| Crystal | Case | Method | Remark | Result |
|---|---|---|---|---|
| gaseous AlH2(NEt2) | name: (diethylamido)dihydridoaluminium | G0W0@ωB97X-D3(BJ)//ωB97X-D3(BJ) | not checked against measurements | E$_B$ of occupied level 8 (numbered from the HOMO, degenerate levels grouped) 14.4 eV; E$_B$ of occupied level 9 (numbered from the HOMO, degenerate levels grouped) 14.8 eV; E$_B$ of occupied level 10 (numbered from the HOMO, degenerate levels grouped) 16.1 eV; E$_B$ of occupied level 11 (numbered from the HOMO, degenerate levels grouped) 16.7 eV; E$_B$ of occupied level 12 (numbered from the HOMO, degenerate levels grouped) 18.9 eV; E$_B$ of occupied level 13 (numbered from the HOMO, degenerate levels grouped) 20.9 eV |
| gaseous InBr2I | name: dibromoiodoindium | G0W0@ωB97X-D3(BJ)//ωB97X-D3(BJ) | not checked against measurements | E$_B$ of occupied level 8 (numbered from the HOMO, degenerate levels grouped) 23.9 eV; E$_B$ of occupied level 9 (numbered from the HOMO, degenerate levels grouped) 26.2 eV; E$_B$ of occupied level 10 (numbered from the HOMO, degenerate levels grouped) 26.3 eV |
| gaseous SnMe3(SiCl3) | name: trimethyl(trichlorosilyl)tin | G0W0@ωB97X-D3(BJ)//ωB97X-D3(BJ) | not checked against measurements | E$_B$ of occupied level 8 (numbered from the HOMO, degenerate levels grouped) 14.4 eV; E$_B$ of occupied level 9 (numbered from the HOMO, degenerate levels grouped) 14.4 eV; E$_B$ of occupied level 10 (numbered from the HOMO, degenerate levels grouped) 15.5 eV; E$_B$ of occupied level 11 (numbered from the HOMO, degenerate levels grouped) 17.6 eV; E$_B$ of occupied level 12 (numbered from the HOMO, degenerate levels grouped) 22.2 eV; E$_B$ of occupied level 13 (numbered from the HOMO, degenerate levels grouped) 22.7 eV |
| gaseous SnMe3(dmp) | name: (3-dimethylaminopropyl)trimethyltin | G0W0@ωB97X-D3(BJ)//ωB97X-D3(BJ) | not checked against measurements | E$_B$ of occupied level 8 (numbered from the HOMO, degenerate levels grouped) 13.7 eV; E$_B$ of occupied level 9 (numbered from the HOMO, degenerate levels grouped) 14.2 eV; E$_B$ of occupied level 10 (numbered from the HOMO, degenerate levels grouped) 14.7 eV; E$_B$ of occupied level 11 (numbered from the HOMO, degenerate levels grouped) 14.8 eV; E$_B$ of occupied level 12 (numbered from the HOMO, degenerate levels grouped) 15.6 eV; E$_B$ of occupied level 13 (numbered from the HOMO, degenerate levels grouped) 16.4 eV |